Simulation summary

When CsKRh2Te4 (space group R-3m) is calculated with DFT (r2SCAN), the bulk modulus B0 is 45 GPa. We ran DFT (r2SCAN) on iron diselenide (space group Cmce, no. 64) and found that its formation enthalpy is -0.23 eV atom⁻¹. When FeSe2 (Pnnm) is measured, the formation enthalpy is -108.7 kJ/mol (298 K). When Li₂Ba₂BeSi₅O₁₄ (space group C2, no. 5) is calculated with DFT (r2SCAN), the formation enthalpy is -3.03 eV atom⁻¹. We ran r²SCAN+U on FeCl2 (space group C2/m) (remark: the magnetic order is undecided) and found that its max. atomic moment is 3.63 μB, its spontaneous magnetization is 0.00 T and its energy change from FM to the most stable non-FM ordering is 0.0 meV per magnetic atom. Experiment gives FeCl2 (hexagonal, R-3m) an ordered moment of 4.4 μB (for Fe, neutron diffraction). Experiment gives FeCl2 (phase not stated) a saturation magnetisation of 0.758 T (single crystal, along c, 1.3 K, field-induced saturation of a metamagnet). When CsMn₃S₄ (space group P2, no. 3) is calculated with DFT (r2SCAN), the volumetric mass density is 3.03 g cm⁻³, the decomposition energy (negative if stable) is 78 meV atom⁻¹, the cohesive energy is 3.88 eV atom⁻¹ and the DOS(EF) is 0.43 per eV per atom. We ran G0W0@r²SCAN (with r²SCAN's spin-orbit coupling added) on Cs₂PbF₆ (space group P3̄m1, no. 164) and found that its calculated lowest direct G₀W₀ quasiparticle gap including SOC is 7.46 eV and its calculated ΔEg (direct minus fundamental, SOC-corrected G0W0) is 0.00 eV. When LaIrO₃ (space group Pnma, no. 62) is calculated with DFT (r2SCAN), the bulk modulus B0 is 202 GPa. We ran DFT (r2SCAN) on SrAlSi (space group P6₃/mmc, no. 194) and found that its formation enthalpy is -0.46 eV atom⁻¹.